First-principles data

Calculations on MnFe3Ni2 in P4mm with PBEsol+DMFT yield a max. long-lived d moment (PM state) of 3.158 μ_B and a maximum instantaneous local moment of a d shell of 3.419 μ_B.
Calculations on a two-dimensional (2D) nanosheet of MnS2 in R-3m (2-layer slab) with PBEsol+DMFT yield a max. long-lived d moment (PM state) of 2.788 μ_B and a maximum instantaneous local moment of a d shell of 3.087 μ_B.
Calculations on V2W2CN3 in Fmm2 with PBEsol+DMFT yield a max. long-lived d moment (PM state) of 0.096 μ_B and a maximum instantaneous local moment of a d shell of 1.690 μ_B.
Calculations on Ta6Mo in R-3m with PBEsol+DMFT yield a max. long-lived d moment (PM state) of 0.091 μ_B and a maximum instantaneous local moment of a d shell of 1.735 μ_B.
Calculations on Ga3Fe5N in I4mm with PBEsol+DMFT yield a max. long-lived d moment (PM state) of 1.360 μ_B and a maximum instantaneous local moment of a d shell of 2.075 μ_B.
Calculations on Mn2As (110) in F-43m (slab thickness = 7.7 Å) with PBEsol+DMFT yield a max. long-lived d moment (PM state) of 3.160 μ_B and a maximum instantaneous local moment of a d shell of 3.415 μ_B.
Calculations on Zn substituting for Co in Hf2Ir2Co2InAl in P-4m2 (1 in 8) with PBEsol+DMFT yield a max. long-lived d moment (PM state) of 0.824 μ_B and a maximum instantaneous local moment of a d shell of 1.551 μ_B.
With PBEsol+DMFT, we obtain for Fe2P2O7 in C2/m a max. long-lived d moment (PM state) of 3.874 μ_B and a maximum instantaneous local moment of a d shell of 3.890 μ_B.
With PBEsol+DMFT, we obtain for Cu5ZnO8 in I-4m2 a max. long-lived d moment (PM state) of 0.844 μ_B and a maximum instantaneous local moment of a d shell of 1.157 μ_B.
With PBEsol+DMFT, we obtain for the (11-20) surface of PtFeO2 in R-3m (4.2 Å film) a max. long-lived d moment (PM state) of 4.718 μ_B and a maximum instantaneous local moment of a d shell of 4.747 μ_B.
Calculations on a neutral vacant copper site in Cu2MnSiSe4 in I-42m (32-site supercell) with PBEsol+DMFT yield a max. long-lived d moment (PM state) of 4.792 μ_B and a maximum instantaneous local moment of a d shell of 4.814 μ_B.
Calculations on Mn2FeGa (110) in F-43m (slab thickness = 8.0 Å) with PBEsol+DMFT yield a max. long-lived d moment (PM state) of 3.216 μ_B and a maximum instantaneous local moment of a d shell of 3.442 μ_B.
With PBEsol+DMFT, we obtain for a neutral Cr vacancy in CrPt4 in C2/m (30-atom cell) a max. long-lived d moment (PM state) of 3.264 μ_B and a maximum instantaneous local moment of a d shell of 3.574 μ_B.
With PBEsol+DMFT, we obtain for a two-dimensional (2D) nanosheet of TaV3Te8 in R-3m (2-layer slab) a max. long-lived d moment (PM state) of 1.497 μ_B, a maximum instantaneous local moment of a d shell of 2.312 μ_B and a quasiparticle mass enhancement 1/Z of 2.776.
Calculations on beta-Ni2P2O7 (110) (slab thickness = 9.9 Å) with PBEsol+DMFT (remark: not the ground state) yield a max. long-lived d moment (PM state) of 1.914 μ_B and a maximum instantaneous local moment of a d shell of 1.937 μ_B.
With PBEsol+DMFT, we obtain for arsenic replacing phosphorus in CaRh2P2 in I4/mmm (dopant: As, 25%) a max. long-lived d moment (PM state) of 0.080 μ_B and a maximum instantaneous local moment of a d shell of 1.167 μ_B.